First-principles data

Formula & Space group & Case & Method & Remark & Result \\
\hline
zinc-blende gallium(III) antimonide & - & substitutional P impurity at the Ga site (P_Ga) & HSE & an unsure finite-size correction; spin-orbit coupling matters here, and is left out & (0/+1) charge transition level above the VBM 0.51 eV; (0/+1) charge transition level below the CBM 0.37 eV \\
NH2/H-terminated Si(100)-(2×1) (one of each per dimer, all NH2 on the same side of the dimer row) & - & band of the antisymmetric Mo-O stretch of O bonded to Mo (one mode per cell) at the reacting site after the step N-H* + MoO2Cl2 → N-MoO2Cl* + HCl, 1.2 nm² cell & rev-vdW-DF2 & the product may have lower forms & vibrational frequency in the harmonic approximation 929 cm⁻¹ \\
amorphous indium gallium zinc oxide with an atomic ratio of In:Ga:Zn = 5:1:6 & - & Zn atom (neighbours O at 1.96, 1.99 and 2.01 Å; H at 1.75 Å; nearest metal Zn at 3.23 Å; 1.75 Å from the defect) at an O vacancy holding one H (charge +1; as H on metal; the missing O was bonded to 1 In, 1 Ga and 2 Zn; nearest metals Zn at 1.9 Å, In at 2.0 Å, Ga at 2.9 Å, Zn at 3.5 Å and Zn at 3.6 Å) & r²SCAN & such values missed their lab check; a learned potential made the glass; includes a lasting rearrangement of the glass & ⁶⁷Zn quadrupolar coupling constant C_Q -20.4 MHz; EFG asymmetry parameter η 0.69 \\
process e⁻ + CoCl2(NH2) → CoCl2⁻ + NH2 (DEA, gas phase) & - & - & B2GP-PLYP-D3(BJ)//ωB97X-D3(BJ) & not checked against measurements; an electronic state is unsure; spin-contaminated & 0 K thermochemical threshold energy -1.69 eV \\
Zr & P63/mmc & Co migration by the interstitial mechanism & r²SCAN & not checked against measurements; a lower path may be missing & formation energy of the highest transition state for Co migration, referenced to bulk Co 1.24 eV \\
an adlayer of atomic I on Si-terminated Mo3Si(110) & - & 1.35 nm² cell & optB88-vdW//rev-vdW-DF2 & not checked against measurements & adsorbate formation energy averaged over the layer, 0.7 nm⁻², with the chemical potential set by I2(g) -1.45 eV; adsorbate formation energy averaged over the layer, 1.5 nm⁻², with the chemical potential set by I2(g) -1.47 eV; adsorbate formation energy averaged over the layer, 4.4 nm⁻², with the chemical potential set by I2(g) -1.50 eV; adsorbate formation energy averaged over the layer, 5.2 nm⁻², with the chemical potential set by I2(g) -1.51 eV; adsorbate formation energy averaged over the layer, 5.9 nm⁻², with the chemical potential set by I2(g) -1.53 eV; adsorbate formation energy averaged over the layer, 6.7 nm⁻², with the chemical potential set by I2(g) -1.38 eV \\
monoclinic hafnium(IV) oxide & - & Cu_i diffusion, path: the lowest for long-range travel, charge +2 & HSE & a rival form or path lies close; the supercell may bias an open shell's anisotropy; not checked against measurements & lowest principal value of the elastic dipole difference, saddle point minus orientation-averaged ground state (positive = expansive) 0.2 eV; ΔP2 (ΔP1 ≤ ΔP2 ≤ ΔP3), principal values of the saddle-point elastic dipole minus the orientation-averaged ground-state dipole, positive = expansive 11.1 eV; maximum eigenvalue of the elastic dipole difference P_saddle − ⟨Pgs⟩, with ⟨ ⟩ the average over orientations (positive = expansive) 17.4 eV \\
WO2Cl adsorbed on Si-terminated tetragonal WSi2(112) & - & - & rev-vdW-DF2 & - & minimum adsorbate–surface W–Si distance 2.57 Å; minimum W-W bond length between adsorbate and surface 3.30 Å; minimum adsorbate–surface O–Si distance 1.69 Å; d(W–Cl) in the adsorbate 2.36 Å; d(W–O) in the adsorbate 1.93 Å \\
a-GaZnO (Ga:Zn = 1:2) & - & O atom (neighbours Ga at 1.83 Å (which has 3 O), Zn at 2.00 Å (4 O), Zn at 2.07 Å (4 O), Ga at 2.13 Å (5 O); 2.98 Å from the defect) at an O vacancy (charge +1; the missing O was bonded to 2 Ga and 1 Zn; nearest metals Ga at 1.7 Å, Ga at 1.7 Å, Zn at 2.2 Å, Zn at 2.7 Å and Zn at 3.6 Å) & LAK on r2SCAN geometries & a learned potential made the glass; this form is never the stable one in HSE06 & spin-up minus spin-down s-electron count in the atomic PAW sphere 0.004 electrons; spin-up minus spin-down p occupancy of the atom's PAW sphere 0.073 electrons \\
hafnium dodecaboride & Fm-3m, #225 & r2SCAN structure & r2SCAN + Boltzmann transport with a constant relaxation time & this method missed its lab check on Hall coefficients for a constant mean free path & ordinary low-field Hall coefficient RH at 295 K (negative for electrons) -2.42 ×10⁻¹⁰ m³/C \\
surface reaction NHNH_ads → NHN_ads + H_ads on single-crystal Ru(10-11) & - & - & RPBE//rev-vdW-DF2 & - & activation energy from the adsorbed reactant 1.01 eV; ETS − E(gas-phase reactant) -1.39 eV \\
hydrogenated amorphous silicon carbonitride (SiCN:H) with 39% H (modelled as Si36N22C28H54) & - & one Ar atom & r2SCAN+rVV10 & not checked against measurements; the glass is a bond-switching model & median over 5 cells of the minimum solution energy (relative to the free gas, negative if bound) -0.24 eV; E_sol + ΔZPE (lowest-energy site, free-gas reference, negative if bound, median of 5 cells) -0.23 eV \\